| crystal | symmetry | case | method | remark | result |
|---|---|---|---|---|---|
| wurtzite AlN | - | Pd replacing Al (Pd_Al), 1/36 substitution | r2SCAN+rVV10 | - | total spin moment ms of the cell 3 μ_B; max. atomic spin moment ms 1.178 μ_B |
| FePd2Au | P4/mmm | Mn replacing Fe (Mn_Fe), 1/8 substitution | r2SCAN | - | DOS within ~0.4 eV of EF 0.576 states/eV per atom; spin polarization near the Fermi level -55.01 %; total spin moment ms of the cell 31.23 μ_B; max. atomic spin moment ms 3.991 μ_B |
| CoPt4 | R-3m | - | PET-OMat-S (machine-learned potential) | - | formation energy -0.04 eV per atom |
| In2GaP3 | Pmm2 | Ge replacing P (Ge_P) (site 4 of 4), 1/12 substitution | PBEsol | doubtful | total spin moment ms of the cell 0.096 μ_B; max. atomic spin moment ms 0.012 μ_B |